We ran DFT-r2SCAN on In2Ga2AlAs5 (Imm2) and found that its density is 5.136 g/cm³, its mean distance to the nearest neighbour is 2.491 Å, its lattice constant a is 4.127 Å, its lattice constant b is 20.64 Å, its lattice constant c is 5.849 Å and its mean distance from the As site to its 4 nearest neighbours is 2.532 Å.
When Sc3Ru2Pt (P4/mmm) is calculated with DFT-r2SCAN, the density is 8.839 g/cm³, the mean distance to the nearest neighbour is 2.762 Å, the lattice constant a is 3.238 Å, the lattice constant c is 9.536 Å and the mean distance from the Pt site to its 14 nearest neighbours is 2.993 Å.